{"compound": "rhombohedral InZr2(PO4)3", "space_group": "R-3c, no. 167", "method": "r²SCAN", "highest polar longitudinal frequency [cm-1]": 1219}
{"compound": "orthorhombic CdBeTe2", "space_group": "Pmc2_1, no. 26", "method": "r²SCAN and r²SCAN+rVV10", "highest polar longitudinal frequency [cm-1]": 478}
{"compound": "monoclinic Ga3AsTeSe2", "space_group": "Cm, no. 8", "method": "r²SCAN and r²SCAN+rVV10", "highest polar longitudinal frequency [cm-1]": 297}
{"compound": "triclinic Lu4Zr3O12", "space_group": "P1, no. 1", "method": "r²SCAN", "highest polar longitudinal frequency [cm-1]": 725}
{"compound": "hexagonal AlRhO3", "space_group": "P6_3/mmc, no. 194", "method": "r²SCAN", "highest polar longitudinal frequency [cm-1]": 785}
{"compound": "monoclinic CuS2O5", "space_group": "C2/c, no. 15", "method": "r²SCAN+rVV10 and HSE06", "highest polar longitudinal frequency [cm-1]": 1186}
{"compound": "Ruddlesden–Popper Nd2Ti2O5S2", "method": "r²SCAN", "highest polar longitudinal frequency [cm-1]": 1027}
{"compound": "rhombohedral Bi2NiPtO6", "space_group": "R3, no. 146", "method": "r²SCAN+U and HSE06", "highest polar longitudinal frequency [cm-1]": 632}
{"compound": "GeVMoO6", "space_group": "Pc", "method": "r²SCAN+U and HSE06", "highest polar longitudinal frequency [cm-1]": 791}
{"compound": "ZrPN3", "space_group": "C2/c", "method": "r²SCAN", "highest polar longitudinal frequency [cm-1]": 1150}
{"compound": "orthorhombic Rb2MnSe2", "space_group": "Ibam, no. 72", "method": "r²SCAN+rVV10 and HSE06", "highest polar longitudinal frequency [cm-1]": 237}
{"compound": "monoclinic YAg(CO3)2", "space_group": "C2/c, no. 15", "method": "r²SCAN", "highest polar longitudinal frequency [cm-1]": 1631}
{"compound": "monoclinic iron(II) bromide", "space_group": "C2/m, no. 12", "method": "r²SCAN+U+rVV10 and HSE06", "highest polar longitudinal frequency [cm-1]": 241}
{"compound": "monoclinic cobalt arsenate", "space_group": "P2_1/c, no. 14", "method": "r²SCAN+U and HSE06", "highest polar longitudinal frequency [cm-1]": 919}
{"compound": "orthorhombic BaP4Te2", "space_group": "Pnma, no. 62", "method": "r²SCAN and r²SCAN+rVV10", "highest polar longitudinal frequency [cm-1]": 486}
{"compound": "rhombohedral NaDySe2", "space_group": "R-3m, no. 166", "method": "r²SCAN and r²SCAN+rVV10", "highest polar longitudinal frequency [cm-1]": 225}
{"compound": "monoclinic copper hydroxyfluoride", "space_group": "P2_1/c, no. 14", "method": "r²SCAN+rVV10 and HSE06", "highest polar longitudinal frequency [cm-1]": 3372}
{"compound": "hexagonal Sc3Al3C2O5", "space_group": "P6_3/mmc, no. 194", "method": "r²SCAN", "highest polar longitudinal frequency [cm-1]": 813}
{"compound": "cubic BaLu2O4", "space_group": "Fd-3m, no. 227", "method": "r²SCAN", "highest polar longitudinal frequency [cm-1]": 541}
{"compound": "cubic lithium bismuthide", "space_group": "Fm-3m, no. 225", "method": "r²SCAN", "highest polar longitudinal frequency [cm-1]": 317}
{"compound": "cubic Ba2CrSbO6", "space_group": "Fm-3m, no. 225", "method": "r²SCAN+U and HSE06", "highest polar longitudinal frequency [cm-1]": 711}
{"compound": "hexagonal La3NiAlS7", "space_group": "P6_3, no. 173", "method": "r²SCAN and HSE06", "highest polar longitudinal frequency [cm-1]": 493}
{"compound": "tetragonal Ba2ScO3F", "space_group": "I4mm, no. 107", "method": "r²SCAN", "highest polar longitudinal frequency [cm-1]": 601}
{"compound": "monoclinic LaCuS2", "space_group": "P2_1/c, no. 14", "method": "r²SCAN", "highest polar longitudinal frequency [cm-1]": 311}
{"compound": "tetragonal YBi2O4Cl", "space_group": "P4/mmm, no. 123", "method": "r²SCAN", "highest polar longitudinal frequency [cm-1]": 554}
{"compound": "tetragonal AgAlSiS4", "space_group": "I-4, no. 82", "method": "r²SCAN", "highest polar longitudinal frequency [cm-1]": 560}
{"compound": "monoclinic Lu6Ge4O17", "space_group": "P2/c, no. 13", "method": "r²SCAN", "highest polar longitudinal frequency [cm-1]": 893}
{"compound": "orthorhombic Mg3Mn4O7", "space_group": "Immm, no. 71", "method": "r²SCAN+U and HSE06", "highest polar longitudinal frequency [cm-1]": 625}
{"compound": "YAlSe3", "space_group": "Pm", "method": "r²SCAN and r²SCAN+rVV10", "highest polar longitudinal frequency [cm-1]": 426}
{"compound": "cubic perovskite potassium vanadium trifluoride", "method": "r²SCAN+U and HSE06", "highest polar longitudinal frequency [cm-1]": 567}
{"compound": "monoclinic MgZn2SeO6", "space_group": "C2/c, no. 15", "method": "r²SCAN", "highest polar longitudinal frequency [cm-1]": 767}
{"compound": "BaBi2O6", "space_group": "P-31m", "method": "r²SCAN", "highest polar longitudinal frequency [cm-1]": 572}